| Formula | Space group | Functional | Result |
|---|---|---|---|
| intermetallic ErAgPb | P-62m | r2SCAN | reflectance (λ = 450 nm) 55 %; reflectance (λ = 550 nm) 53 %; reflectance (λ = 633 nm) 49 %; reflectance (λ = 650 nm) 49 % |
| InSb4F13 | I-4 | r2SCAN | ΔEf -2.42 eV atom⁻¹ |